Calculated properties

1. hexagonal Ru in P6₃/mmc, ruthenium vacancy at the unstable stacking fault (USF) on (101̄0) for a slip vector of 1/3[1̄21̄0]: RPBE on r2SCAN geometries (remark: not checked against measurements) segregation energy at the site closest to the fault plane (negative = bound) -0.367 eV, ΔE_seg (most favorable site near the fault, negative = segregation favored) -0.527 eV
2. hexagonal AlN in P6₃mc, Ge_N at the (101̄0) IDB* inversion domain boundary, charge state -1: PBEsol on r2SCAN geometries (remark: not checked against measurements) segregation energy at the site closest to the fault plane (negative = bound) 0.012 eV, ΔE_seg (most favorable site near the fault, negative = segregation favored) -0.012 eV
3. cubic Ge in Fd3̄m, Ge-site Pb at the (111) ISF, charge state 0: PBEsol on rescaled r2SCAN geometries (VASP) (remark: not checked against measurements) segregation energy at the site closest to the fault plane (negative = bound) -0.047 eV
4. cubic Mo in Im3̄m, Ta solute atom at an Mo lattice site, coherent TB on (112),: PBEsol on r2SCAN geometries (remark: not checked against measurements) segregation energy at the site closest to the fault plane (negative = bound) 0.035 eV
5. SiC in P63mc, O on Si's site at the stacking fault (4,1) on (0001), 4H polytype, Zhdanov numbers counted towards the Si face, charge 0: PBEsol on rescaled r2SCAN geometries (VASP) (remark: not checked against measurements) ΔE_seg = E(site nearest fault plane) − E(bulk hexagonal site) 0.006 eV, segregation energy at the most stable site near the fault (relative to the bulk hexagonal site, negative if bound) -0.012 eV
6. Ge in place of one Si atom 0.6 Å below the Ni-terminated δ-Ni2Si(100) surface, axes b < a < c: rev-vdW-DF2 (remark: this method missed its lab check on pure metals) solute segregation energy (zero at the corresponding site 3.5 Å deep, negative where this site is more stable) -0.55 eV
7. Cu in Fm-3m, La on Cu's site at the extrinsic stacking fault on (111): r2SCAN (remark: not checked against measurements) segregation energy at the site closest to the fault plane (negative = bound) -0.138 eV
8. cubic Al in Fm3̄m, molybdenum on the aluminum sublattice at the γus configuration for (111) slip by 1/6[112̄]: r2SCAN (remark: not checked against measurements; the reference site may not be converged) segregation energy at the site closest to the fault plane (negative = bound) 0.102 eV, ΔE_seg (most favorable site near the fault, negative = segregation favored) -0.024 eV, Δγ per 1% of sites (dilute random solution estimate) 5.4 mJ/m²